Crystal  Symmetry  Functional  Volumetric mass density [g/cm³]  Decomposition energy (negative if stable) [meV/atom]  Cohesion energy [eV per atom]
trigonal As2 Hg1 O6  P3̄1m, #162  r2SCAN+rVV10  7.25  -71  3.87